Computed values

Crystal & Space group & Method & Elastic Debye temperature [K] \\
\hline
Al$_{5}$Ru$_{6}$Ti & Cmmm & PBEsol & 512.3 \\
Zn$_{2}$SnMgO$_{4}$ & Cm & PBEsol & 305.9 \\
V$_{3}$SiC & Cmcm & PBEsol & 690.9 \\
Pt$_{4}$Ni$_{4}$Nb$_{3}$Ta & Pmm2 & SevenNet-l3i5 (machine-learned potential) & 201.6 \\